We ran PBEsol on P_Si (site 5 of 5) in Si₅C₃Ge₂ (Cm) (1 in 15) and found that its substitution energy is 0.44 eV.
We ran PBE on O_N (site 1 of 6) in Ga₅InN₆ (P3m1) (1 in 18) and found that its substitution energy is -1.25 eV.
When N_S (next to 3 Pt) in PtSnS₂Se₂ (P3m1) (1 in 8) is calculated with LDA (remark: doubtful: it includes the strain energy of another functional's geometry), the substitution energy is 3.15 eV.
We ran LDA on Cd substituting for Al in alpha-RbAlF4 (P4/mbm) (1 in 4) (remark: doubtful: it includes the strain energy of another functional's geometry) and found that its substitution energy is 9.35 eV.
We ran PBE on S substituting for N (next to 3 In and 3 Ti) in Ti2InN3 (P-3m1) (1 in 12) (remark: doubtful: it includes the strain energy of another functional's geometry) and found that its substitution energy is 1.52 eV.
We ran SevenNet-l3i5 (machine-learned potential) on C substituting for N (site 2 of 4) in α-Si3N4 (P31c) (1 in 16) and found that its substitution energy is 3.45 eV.
We ran PBEsol on Sb_Sn in pyrite-type tin dioxide (1 in 8) (remark: doubtful) and found that its substitution energy is 1.26 eV.
When Sb substituting for Nb (site 4 of 5) in Zr2TaNb5N5 (Pmm2) (1 in 10) is calculated with PBEsol, the substitution energy is 4.33 eV.